crystal & symmetry & method & remark & result \\
\hline
AgAuSe$_{3}$ & P2$_{1}$/m & r2SCAN+rVV10 & the crystal is unstable & energy given off on taking up O2 2.76 eV per molecule \\
Tl$_{3}$SbS$_{4}$ & I$\bar{4}$3m & r2SCAN+rVV10 & the crystal is unstable & energy given off on taking up O2 4.32 eV per molecule \\
RbAuTe & P6$_{3}$/mmc & r2SCAN+rVV10 & - & energy given off on taking up O2 3.79 eV per molecule; mass that the first step takes up as O2 3.9 % \\
Ho$_{2}$NiPt$_{6}$ & R$\bar{3}$m & DFT-r2SCAN & the crystal is unstable & energy given off on taking up O2 10.87 eV per molecule \\
SrRe$_{2}$N$_{4}$ & Cmm2 & DFT-r2SCAN & - & energy given off on taking up O2 4.94 eV per molecule; mass that the first step takes up as O2 6.2 % \\
CdAs2 & I4122 & r2SCAN+rVV10 & - & energy given off on taking up O2 4.68 eV per molecule; mass that the first step takes up as O2 12.2 % \\
SbAsS3 & P21/c & r2SCAN+rVV10 & the crystal is unstable & energy given off on taking up O2 3.99 eV per molecule \\
sulvanite-type Cu$_{3}$TaSe$_{4}$ & - & DFT-r2SCAN & - & energy given off on taking up O2 5.75 eV per molecule; mass that the first step takes up as O2 5.8 % \\
defect chalcopyrite CdIn$_{2}$Se$_{4}$ & I$\bar{4}$ & r2SCAN+rVV10 & - & energy given off on taking up O2 4.00 eV per molecule; mass that the first step takes up as O2 7.3 % \\
K$_{3}$Au$_{3}$Sb$_{2}$ & R$\bar{3}$m & r2SCAN+rVV10 & - & energy given off on taking up O2 5.47 eV per molecule; mass that the first step takes up as O2 3.2 % \\
SeS & C2 & r2SCAN+rVV10 & the crystal is unstable & energy given off on taking up O2 3.25 eV per molecule \\
CsAlTe3 & P21/c & r2SCAN+rVV10 & the crystal is unstable & energy given off on taking up O2 9.15 eV per molecule \\